Simulation summary

## hexagonal Zr13Nb3N16 in P-6m2, neutral N-site vacancy
r2SCAN results
change in total supercell magnetisation on introducing a vacancy: 0.00 μ_B

## monoclinic BeB2O4 in Cc
r2SCAN results
bulk modulus: 250 GPa